Calculated properties

Q: What does r2SCAN ΔSCF give for Nb on Zr's site next to a vacancy of O in monoclinic ZrO2 (P21/c) (charge +1, on the O site with 3 Zr at 2.05 to 2.16 Å, atom: Zr with 6 O at 2.03 to 2.27 Å, 2.1 Å from the defect) (remark: such values missed their lab check, which had only other elements)?
A: The Zr 3d BE shift vs. pristine crystal is -0.55 eV, the Zr 3d BE shift due to initial-state effects, relative to the perfect lattice is 0.08 eV and the screening contribution to the Zr 3d binding-energy shift with respect to the pristine crystal is -0.63 eV.